At the r²SCAN level, KCu₂SnF₈ (space group P-1, No. 2) shows a sizes of spin moments (with spin-orbit coupling, Cu) of 0.42 μB and a net spin moment (with spin-orbit coupling) of 0.99 μB per formula unit.